DFT results

- α-cristobalite SiO2(101) with 4.9 single silanols per nm², Hf atom (in C7H12HfN; bonded to H, N and 5 C, and to O of the surface) of the adsorbed product of the step O-Hf(C5H5)(NMe2)2* + H2 → O-HfH(C5H5)(NMe2)* + HNMe2 (earlier: HfCp(NMe2)3 binds at O-H and loses NMe2 as HNMe2), coverage 0.61 per nm²: HSE06 ΔSCF on r2SCAN+rVV10 geometries (remark: its lab check passed, but had no case like this; its calibration, in a metal, may not carry over; the product may have lower forms; less sure for a transition metal in a compound) Hf 4f7/2 BE (vs. E_vac of the adsorbate-free surface, one-point calibration to experiment) 21.47 eV
- C40 tantalum digermanide, geometry optimized at the r²SCAN level: hybrid DFT (HSE06) ballistic-limit conductance per cross-sectional area, current crossing the (0001) plane 0.389 ×10¹⁵ S/m², ballistic-limit conductance per cross-sectional area, current crossing the (10-10) plane 0.428 ×10¹⁵ S/m², ballistic-limit conductance per cross-sectional area, current crossing the (11-20) plane 0.444 ×10¹⁵ S/m², ballistic-limit conductance per cross-sectional area, current crossing the (10-11) plane 0.440 ×10¹⁵ S/m²
- Se + Xe system (two neutral atoms in free space), lowest-energy electronic solution found, vs. two non-interacting atoms: scalar-relativistic PBE0 (remark: not checked against measurements) V(r = 2.2 Å) 1.645 eV, V(r = 2.4 Å) 0.825 eV, V(r = 2.6 Å) 0.675 eV, V(r = 2.8 Å) 0.452 eV, V(r = 3 Å) 0.199 eV, V(r = 3.25 Å) 0.060 eV
- Cu adatom on Ti(0001): DFT-PBEsol (remark: the program warned about an electronic state) nearest-neighbour distance to Ti at the preferred adsorption site 2.51 Å, height h at the preferred adsorption site, above the top atom of the clean surface 1.80 Å, abs(ms) of the adatom from Hirshfeld partitioning, lowest-energy adsorption site 0.02 μB
- CF3C(O)O* → CF3CO* + O* on Ir(111): harmonic transition-state theory on rev-vdW-DF2 (remark: this method missed its lab check on barriers) log10(kf/s⁻¹) at 200 °C 0.3, log10(kf/s⁻¹) at 300 °C 2.5, log10(kf/s⁻¹) at 400 °C 4.0, log10 of the site-normalized backward rate constant in s⁻¹ at unit coverages, 300 °C 5.0
- the gas-phase oxidative addition Pt(PF3)3 + H2 → PtH2(PF3)3: ωB97M-V//ωB97X-D3(BJ) κ_Eck at 100 °C for the highest-lying TS 1.4, κ_Eck at 200 °C for the highest-lying TS 1.3, κ_Eck at 300 °C for the highest-lying TS 1.2, κ_Eck at 400 °C for the highest-lying TS 1.1
- CuAl (C2/m, No. 12), Ni incorporated on the Cu sublattice, Cu 4i site having Al as its 1NN at 2.38 Å, cell setting with β = 125°: DFT-PBEsol (remark: not checked against measurements) formation energy relative to the most stable Ni site in the extreme Cu-rich limit, where a native defect has zero formation energy 0.00 eV, formation energy relative to the most stable Ni site in the extreme Al-rich limit, where a native defect has zero formation energy 0.00 eV, E_f − E_f,min for Ni sites at mid-range chemical potentials 0.00 eV
- 4H-SiC (P63mc), Os on Si's site, on the hexagonal site of Si, net spin 0 μB at charge 0 and 1 μB at charge -1: DFT (r2SCAN) ΔQ in the one-dimensional configuration coordinate diagram (0/-1) 0.49 amu^½ Å, largest single-atom relaxation between charge states 0 and -1 0.05 Å
- HfZrO4 (Pc), Ga on Hf's site, polar orthorhombic phase, Hf and Zr in alternate (001) planes, charge +1, spin 1, about C1 symmetry: hybrid DFT (HSE06) (remark: a lower, rearranged state exists) net spin magnetization summed over all Ga sites -0.01 electrons, net spin magnetization summed over all Hf sites -0.03 electrons, net spin magnetization summed over all O sites 2.07 electrons, net spin magnetization summed over all Zr sites -0.03 electrons
- Ru(cyclo[CH2CHCHCHCHCH])(CO)3 adsorbed on Ru(0001) precovered with 10.1 O per nm², cell cross-section 1.59 nm^2: rev-vdW-DF2 longest C-O bond length in the adsorbate 1.17 Å
- gaseous HfHF2⁻, singlet, anion of: difluorohydridohafnium: ωB97X-D3(BJ) E_ZPE 0.194 eV
- gas-phase ion-pair formation e⁻ + Zr(MeCp)2Me(OMe) → Zr(MeCp)2Me⁺ + OCH3⁻ + e⁻: ωB97M-V//ωB97X-D3(BJ) (remark: not checked against measurements) thermochemical threshold at 0 K 8.43 eV